| crystal | symmetry | case | theory | remark | result |
|---|---|---|---|---|---|
| H2InCl5 | P1 | keeping the H2GaCl5 lattice | DD-r2SCANH | - | calculated energy band gap 6.80 eV |
| ordered In0.6Ga0.4P0.8As0.2 | Imm2 | - | PBEsol | - | hole effective mass mh* harmonically averaged over directions 0.119 m0; GH 36.92 GPa; polycrystalline Young's modulus (Hill) 94.22 GPa; Poisson's ratio (Voigt–Reuss–Hill average) 0.276; empirically estimated Vickers hardness 5.574 GPa |
| Cu2TiMg | P4/mmm | - | HSE06 | - | calculated energy band gap 0.00 eV |
| TlAsSe2 | R3m | - | LC-ωPBE+SOC | - | calculated energy band gap 4.75 eV |
| Zn3Be2S4Se | I-4m2 | [100]–[001] shear strain: +1.2% | PET-OMat-S (machine-learned potential) | - | E_strained − E_unstrained 0.423 meV atom⁻¹; shear stress τ 0.621 GPa |
| Al4WV3Nb4 | P2/m | - | PBEsol | - | volume 15.5 Å³/atom |
| SnGa2ZnO6 | P-3m1 | - | PBEsol+U+D3(BJ) | doubtful: the gap is so narrow that the bands may be crossed or inverted | calculated Eg (direct) 0.030 eV |
| ordered Sc0.25In0.25Al0.5N | P-4m2 | +1.6% biaxial strain parallel to (001) | PET-OMat-S (machine-learned potential) | - | volume 13.0 Å³/atom |